PBEsol on HSE06 geometries gives an O vacancy (charge +2; 4.2 Å into the amorphous Al2O3 from the interface; nearest its centre are Al at 1.6 Å, O at 1.8 Å and Al at 1.9 Å) in a stack of amorphous ZrO2 on amorphous Al2O3 (remark: atoms' shifts narrowly missed their lab check; one small model of the interface; includes a wider rearrangement of the stack) a defect-induced initial-state Al 2p CLS of a single atom at 3.2 Å from the centre of the defect of 0.21 eV, a defect-induced initial-state O 1s CLS of a single atom at 3.2 Å from the centre of the defect of 0.06 eV, an initial-state O 1s BE shift due to the defect for the atom with the lower of 2 distinct values 3.4 Å from its center of -0.26 eV, an initial-state O 1s BE shift due to the defect for the atom with the higher of 2 distinct values 3.4 Å from its center of 0.65 eV and a defect-induced initial-state Al 2p CLS of a single atom at 3.5 Å from the centre of the defect of 0.88 eV.
PBEsol on HSE06 geometries predicts that an O vacancy (charge 0; 2.1 Å into the amorphous Al2O3 from the interface at the C face (000-1) of 4H-SiC; nearest its centre are Al at 1.5 Å, Al at 1.7 Å and O at 2.0 Å) in a stack of Al2O3 layer on the 4H-SiC(0001) surface (remark: atoms' shifts narrowly missed their lab check; one small model of the interface) has a defect-induced initial-state Al 2p CLS of a single atom at 1.5 Å from the centre of the defect of -0.17 eV, a defect-induced initial-state Al 2p CLS of a single atom at 1.7 Å from the centre of the defect of -0.04 eV, a defect-induced initial-state O 1s CLS of a single atom at 2.0 Å from the centre of the defect of 1.15 eV, a defect-induced initial-state Al 2p CLS of a single atom at 2.1 Å from the centre of the defect of 0.50 eV, a defect-induced initial-state O 1s CLS of a single atom at 2.3 Å from the centre of the defect of 0.15 eV and a defect-induced initial-state O 1s CLS of a single atom at 2.5 Å from the centre of the defect of 0.14 eV.